DFT results

PBEsol ΔSCF on HSE06 geometries predicts that an Al atom (bonded to 3 O at 1.79 to 1.88 Å and 1 Al at 2.60 Å; 1.5 Å from the defect's centre; 4.3 Å into the amorphous Al2O3 from the interface) at an O vacancy (charge -2; 4.4 Å into the amorphous Al2O3 from the interface) in a stack of all-amorphous Al2O3-on-SiO2 stack (remark: atoms' shifts narrowly missed their lab check; one small model of the interface; includes a wider rearrangement of the stack; the frozen core made Al's shifts 12% off in test molecules) has a ΔBE(Al 2p) vs. the interior mean of defect-free amorphous Al2O3 of -1.88 eV, an initial-state part of ΔEB(Al 2p) w.r.t. the mean EB of interior sites in amorphous Al2O3 with the defect absent of -1.29 eV and a screening contribution to the Al 2p binding-energy shift with respect to the average inside the a-Al2O3 without the defect of -0.59 eV.

HSE06 ΔSCF gives an Al atom (bonded to 4 O at 1.74 to 1.81 Å; 3.0 Å from the defect's centre; 1.3 Å into the amorphous Al2O3 from the interface) at an O vacancy (charge +2; 2.0 Å into the amorphous Al2O3 from the interface) in a stack of all-amorphous Al2O3-on-InGaZnO4 stack (remark: atoms' shifts narrowly missed their lab check; one small model of the interface; includes a wider rearrangement of the stack; the frozen core made Al's shifts 12% off in test molecules; not converged with the cell's size) a ΔBE(Al 2p) vs. the interior mean of defect-free amorphous Al2O3 of 0.60 eV.